The band of the O-H stretch of hydrogen-bonded OH bonded to Hf and Si (the lower in wavenumber of 2 such; one mode per cell) at the reacting site after the step O-H* + HfCl4 → O-HfCl3* + HCl on α-quartz SiO2(10-10) with 7.6 vicinal silanols per nm² (1.3 nm² cell) was studied in GGA-PBEsol (remark: not checked against measurements; the product may have lower forms), where its IR intensity per cell with the field normal to the surface equals 4.9 km/mol.